Calculated properties

| compound | symmetry | case | functional | remark | result |
|---|---|---|---|---|---|
| bare Rh(111) surface | - | ordered monolayer of C6H6O (R-OH → RO* + ½ H2, R = phenyl) | optB88-vdW on rev-vdW-DF2 geometries | this kind of calculation missed its lab check; at one density or more, a ring has leant over, and binds through its carbons | grafting density σ with minimum energy per molecule (σ = 3.22, 4.02 or 4.6) 4.02 molecules/nm² |
| transition state in the aqueous cleavage of the Si-Si bond of SiH2(SiH3)-SiH3 (a cluster model of silicon) by HF | - | 4 further explicit waters, etchant at 1 mol/L, direct path with no adduct; at this point: Si-F forms, Si-Si breaks and 3 H transfers | ωB97M-V/SMD//B3LYP-D4 | - | Si-Si WBO (bond to leaving group) 0.14; q$_{IAO}$(central Si) 0.85 e; IAO atomic charge on the departing Si atom -0.08 e; Wiberg bond index of the forming Si–F bond 0.56 |
| wurtzite AlN | No. 186 | scandium dopant on an aluminum site complexed with a titanium dopant on an aluminum site, most stable geometry for each charge state | DD-r2SCAN | not checked against measurements | lowest eigenvalue of the elastic dipole tensor in charge state -1, with the Fermi level at the VBM (positive for lattice expansion) 3.6 eV; intermediate principal double-force moment of the defect (elastic dipole, positive = expansive), charge -1, Fermi level at the top of the valence band 28.0 eV; maximum eigenvalue of the elastic dipole tensor P$_{ij}$ for q = -1 and E$_{F}$ = E$_{VBM}$ (positive = expansive) 28.7 eV |
| gaseous GeH2MeCl | - | name: chloro(methyl)germane | binary-encounter-Bethe (BEB) theory on G0W0 levels//ωB97X-D3(BJ) | not checked against measurements | ⟨σ$_{ion}$ v⟩ for Maxwellian electrons at kT_e = 2 eV 2e-16 m³/s; ⟨σ$_{ion}$ v⟩ for Maxwellian electrons at kT_e = 3 eV 2e-15 m³/s; ⟨σ$_{ion}$ v⟩ for Maxwellian electrons at kT_e = 5 eV 1.5e-14 m³/s; ⟨σ$_{ion}$ v⟩ for Maxwellian electrons at kT_e = 10 eV 7.8e-14 m³/s |
| cubic CoSi | No. 198 | V_Co–Cl complex, Cl coordinated by 5 Si and 2 Co, vacancy formation energy included, Cl referenced to Cl$_{2}$ gas and removed Co to elemental Co | r2SCAN+rVV10 on rescaled r2SCAN geometries | not checked against measurements | solution energy without ZPE correction 6.35 eV; ΔE$_{sol}$ (with r2SCAN ZPE correction) 6.38 eV |
| β-Si$_{3}$N$_{4}$ | No. 176 | gold dopant on a silicon site, charge -3, atom: Si with 4 N at 1.62 to 1.77 Å, 3.5 Å from the defect | HSE06 ΔSCF on r2SCAN geometries | such values missed their lab check; the frozen core may make Si's shifts 10 to 20% too large | binding-energy shift of the Si 2p photoemission peak from its position in the defect-free material -2.17 eV |
| (101)-oriented alpha-cristobalite SiO$_{2}$ with 4.9 Q3 Si-OH surface sites per nm² | - | band of the wag of CH2 bonded to C and O (the higher in wavenumber of 2 such; one mode per cell) at the reacting site after the step O-HfCl3* + glycol → O-HfCl2(OCH2CH2OH)* + HCl (earlier: HfCl4 binds at O-H and loses Cl as HCl), 1.6 nm² per periodic cell | r2SCAN+rVV10 | the product may have lower forms | relative weight of the specified vibration in the band 76 % |
| amorphous Ga-Zn oxide (Ga:Zn = 1:1) | - | Zn atom (bonded to 4 O; 2.44 Å from the defect) at an O vacancy holding one H (charge -1; as H on metal; the missing O was bonded to 1 Ga and 3 Zn; nearest metals Zn at 1.7 Å, Ga at 1.7 Å, Zn at 1.8 Å, Zn at 2.1 Å and Zn at 3.7 Å) | HSE06 on r2SCAN geometries | such values missed their lab check; a learned potential made the glass; it may ionize in a larger cell; metals trap two of the electrons | ⁶⁷Zn quadrupolar coupling constant C_Q 11.0 MHz |
| the reaction cyclo[C(CH2CH3)CH2CH2CHCH]* → EtCpH* + H* on Ir(100) | - | EtCpH: 1-ethylcyclopentadiene | RPBE//rev-vdW-DF2 | - | E$_{a}$ from the adsorbed reactant 0.19 eV |
| isolated slab with 6 metal-atom layers built from bulk P21/c ZrO$_{2}$ in the ($\bar{1}$11) orientation | - | with 2 H2O taken up on each face, doped with 1 Al for Zr and 1 interstitial H per 44 Å² cell, dopants in the second cation layer | r2SCAN on r2SCAN+rVV10 geometries | the same calculation in r2SCAN+rVV10 missed its lab check | segregation energy E$_{seg}$ relative to the slab centre (negative = favourable) -0.062 eV per Al |
| alpha-Al2O3 | R-3c | vanadium (V, which isn't a vacancy) on Al's site, in its lowest form at each charge | DD-r2SCAN | not checked against measurements | acceptor ionization energy (0/-) 6.03 eV; dε(0/-1)/dP, referenced to the VBM 18 meV/GPa; pressure coefficient of E$_{C}$ − ε(0/-1) 32 meV/GPa |
| α-GaN | - | germanium dopant on a gallium site complexed with a nitrogen-site vacancy, total magnetic moment 1 μB for q = +1 and 0 μB for q = 0 | HSE06 hybrid DFT | - | offset ΔQ of the potential energy curve minima for charge states +1 and 0 2.09 amu^½ Å; largest shift in atomic position between the relaxed +1 and 0 charge states 0.12 angstrom |
| underdense amorphous InGaZnO$_{4}$ of density 5.24 g/cm³ | - | O atom (bonded to 2 Ga and 1 Zn; 2.98 Å from the defect) at an O vacancy with one H 2.8 Å away (charge -1; as H on metal; the missing O was bonded to 2 Ga and 2 Zn; the metals nearest to the vacant site are Ga at 1.5 Å, Ga at 1.6 Å, Zn at 2.5 Å, Zn at 2.8 Å and Ga at 3.6 Å) | r2SCAN meta-GGA | not checked against measurements; a learned potential made the glass; metals trap two of the electrons, and in HSE06 such forms are almost never as stable as charge +1; without the cell's charged background, about 0.2 eV higher per unit of positive charge; with the core hole its sign may differ | O 1s BE shift (initial state only) vs. mean O BE of the defect-free film 0.23 eV; change in the atom's initial-state O 1s binding energy on introducing the defect -0.16 eV |
| Sn at the coincidence-site interface formed by Mo(110) and wurtzite-type AlN(000$\bar{1}$) with N termination | - | on the most loosely packed Mo site, 0.84 nm²/solute, 6:5 matched surface cells, rotated 19.5°, AlN strained by 1.4%/-0.6% | r2SCAN meta-GGA | not checked against measurements; an idealized interface, with no sites tried inside the AlN | segregation energy from substitutional solution in bulk molybdenum (negative when the solute is bound) 0.07 eV |
| clean Ag(111) surface | - | band of the antisymmetric C-H stretch of CH3 bonded to N (4 modes per cell) at the reacting site after the step SiMe3(NMe2) → SiMe3* + NMe2*, 1.2 nm² per periodic cell | r2SCAN+rVV10 | the product may have lower forms | average interatomic distance in the bonds that stretch 1.102 angstrom; Cartesian spring constant between the bonded atoms along the internuclear axis 26.9 eV/Å² |
| the reaction NH2* + O* → NH* + OH* on Si-terminated HfSi(210) (axes b < c < a) | - | - | rev-vdW-DF2 | not checked against measurements | surface reaction energy ΔE, each adsorbate in its own cell 0.24 eV |
| bare Au(111) surface | - | ordered monolayer of the alkyne C12H5F17 (R-C≡CH → RCC* + ½ H2, R = 1H,1H,2H,2H-perfluorodecyl) | r2SCAN+rVV10 on rev-vdW-DF2 geometries | not checked against measurements; without the herringbone reconstruction; a small difference, which magnifies errors | grafting energy per additional molecule between grafting densities of 2.29 and 2.75 nm⁻² (negative = favourable) -0.7 eV; grafting energy per additional molecule between grafting densities of 2.75 and 3.43 nm⁻² (negative = favourable) -1.1 eV |
| a bilayer of GaSe-type In2SSe (S-In-In-Se from the bottom) on GaSe-type In2SSe (Se-In-In-S from the bottom) sliding from AbbA BaaB to AbbA CbbC stacking | - | sites lettered from the bottom, anions in capitals | rev-vdW-DF2 | not checked against measurements | unit-cell parameter frozen at the single-layer value 3.957 angstrom |
| rupture of the Al–N bond of Al(OH)$_{2}$(H$_{2}$O)-NHAl(OH)$_{2}$(H$_{2}$O) (a molecular model of AlN) on attack by acetic acid in water | - | explicit solvation by 3 further H2O, 1 mol dm⁻³ etchant, mechanism in which the metal first coordinates the new ligand | ωB97M-V/SMD//B3LYP-D4 | this method missed its lab check; rough, as its top isn't a saddle; the metal has fewer neighbors than in many solids, so may react far more easily than its film; the metal may hold too few waters; ωB97M-V's barriers on metals are below measured ones; forms with a further bridge, which can be much lower, were left out | common logarithm of the transition-state theory (TST) rate per bond per second in 1 molar etchant at 25 °C 4.3 |
| the reaction (CH3)2NNH2* → CH3N(CH2)NH2* + H* on Ru(0001) precovered with 2.9 tmm per nm² | - | 1.02 nm² cell, tmm: trimethylenemethane | optB88-vdW//rev-vdW-DF2 | the same calculation in rev-vdW-DF2 missed its lab check on clean surfaces' barriers; the barrier may be too high, as the path starts above the reactants' lowest state | E$_{a}$ from the adsorbed reactant 1.21 eV; apparent activation energy relative to the gas-phase reactant 0.63 eV; ΔE$_{a}$,app (covered − clean), with gas-phase reference states 1.78 eV |
| Al(CH3)3 adsorbed on Al-terminated θ-CuAl2(001) precovered with 2.2 Me-amd per nm² | - | 1.83 nm² cell, Me-amd: N,N'-dimethylacetamidinate | rev-vdW-DF2 | this method missed its lab check on clean surfaces; the layer has a lower arrangement that the search missed | adsorption energy E$_{ads}$ (negative = bound) -1.13 eV |
| aqueous conversion of [Pb(CH2N5)2(H2O)3] (roughly square pyramidal, singlet, ligand bound by 2 ring N) to [Pb(CH2N5)2(H2O)2] (seesaw, singlet, ligand bound by 2 ring N) | - | balanced by liquid water; ligand, in any protonation state: 5-aminotetrazolate | LC-ωPBE-D3(BJ)/SMD//B3LYP-D4 with no outer waters | not checked against measurements | Gibbs energy change under standard-state conditions at 25 °C -13.0 kJ/mol |
| the gas-phase dissociative electron attachment e⁻ + SeCl(NEt2) → Se(NEt2) + Cl⁻ | - | - | ωB97M-V//ωB97X-D3(BJ) | not checked against measurements | thermochemical onset at 0 K -1.04 eV |
| substitutional C on an O site with added H near the amorphous Al$_{2}$O$_{3}$/amorphous In$_{3}$GaZn$_{2}$O$_{8}$ interface | - | 5.3 Å deep in a-In$_{3}$GaZn$_{2}$O$_{8}$, measured from interface 1 | HISS | one site in one model; one charge is only metastable; the passivant doesn't stay bonded at the defect; includes a wider rearrangement of the stack; an unsure charge correction; its depth differs with its charge; the same calculation in HSE06 missed its lab check | (+5/+4) charge transition level above the VBM of amorphous In$_{3}$GaZn$_{2}$O$_{8}$ 7.54 eV |
| 4H-SiC | P63mc | B on C's site next to a vacancy of Si, on the hexagonal site of Si and the quasi-cubic site of C, net spin 1 μB at charge 0 and 2 μB at charge -1, in a metastable form at charge 0 | HSE06 hybrid DFT | the same atoms are lower as another defect; may be a broken-symmetry spin state | acceptor ionization energy (0/-) 1.07 eV; (0/-) thermodynamic transition level below the conduction band edge 2.07 eV |
| amorphous In-Ga-Zn-O (In:Ga:Zn = 3:2:1) | - | O atom (neighbours Ga at 1.85 Å (which has 4 O), Zn at 1.95 Å (4 O), In at 2.16 Å (5 O)), pristine structure from quench run 1, 1 eV line broadening, absolute energy scale set by the measured peak of ZnO | LAK with a full core hole on r2SCAN geometries | such values missed their lab check; a learned potential made the glass | 5th peak energy in O K-XANES (of 5 peaks) 545.3 eV |
| Cl loss from SiHCl$_{3}$* to give SiHCl$_{2}$* and Cl* on the Si-terminated (112) facet of tetragonal-phase MoSi$_{2}$ already carrying 12.1 O adatoms per nm² | - | slab cell with a surface area of 1.24 nm² | rev-vdW-DF2 | the layer has a lower arrangement that the search missed; the surface itself rearranges; may include a further rebuilding of the surface; the barrier may be too low, as DFT didn't follow the whole path | Si-Cl separation at the saddle point for the dissociating bond 2.73 angstrom; TS imaginary mode frequency with a frozen slab (absolute value) 58 cm^-1; net Bader charge of the adsorbate at the transition state -0.50 e; ZPE correction to the forward barrier -0.06 eV |
| Cl substituting for Si at the metastable form of the coincidence interface of C54 TiSi2(001) with N-terminated TiN(111) | - | solute density one per 1.38 nm², 7:19 coincidence cell, 4.2° rotation, TiN strained by -3.1% and -3.6%, cell setting with a shortest and c longest | RPBE | the same calculation in r2SCAN missed its lab check; an idealized interface, with no sites tried inside the TiN; the clean interface may be only metastable; the fracture surfaces are metastable; the conductor would break within itself first | Rice-Wang ΔW$_{sep}$ per solute, solute retained on the cleaved TiSi$_{2}$ surface (< 0 embrittling) -3.03 eV |
| the gas-phase protolysis RuCl4 + N2H4 → Ru(NH2NH)Cl3 + HCl | - | - | PW6B95-D3(BJ)//ωB97X-D3(BJ) | the same calculation in ωB97M-V missed its lab check on activation energies; a ground state's spin is unsure; spin-contaminated | singlet TS enthalpy relative to isolated reactants (T = 298 K) -57.7 kJ/mol |
| substitutional Sn (on Ti) at the (113) twin interface in Strukturbericht C54 TiSi$_{2}$ | - | 1.4 at./nm² of solute, a < b < c | PBEsol + Landauer transport | the same calculation in r2SCAN missed its lab check on pure metals' clean boundaries; may not be converged | change in specific resistance relative to the clean grain boundary 0.42 fΩ m²; area-normalized resistance 2.08 fΩ m²; R̄ 55.5 %; Landauer conductance per unit cross-sectional area 0.2670 ×10¹⁵ S/m² |
| amorphous Al2O3 on amorphous InGaZn4O7 | - | O atom (bonded to 3 In at 2.07 to 2.15 Å; 2.4 Å from the defect's centre; 2.6 Å into the amorphous InGaZn4O7 from the interface) at an O vacancy (charge 0; 1.4 Å into the amorphous InGaZn4O7 from the interface) in a stack | HSE06 ΔSCF | atoms' shifts narrowly missed their lab check; one small model of the interface | XPS binding-energy shift of O 1s from the same atom's defect-free value 0.12 eV |
| WBr* → W* + Br* on Si-terminated tetragonal WSi$_{2}$(112) with 14.5 Si/nm² precoverage | - | slab cell with a surface area of 1.24 nm² | r2SCAN+rVV10//rev-vdW-DF2 | the same calculation in rev-vdW-DF2 missed its lab check on clean surfaces' barriers; the surface itself rearranges; the layer rearranges into a lower form than its reference; the barrier may be too high, as the path starts above the reactants' lowest state; the search may have missed a lower arrangement of the layer | E$_{a}$ from the adsorbed reactant 0.67 eV |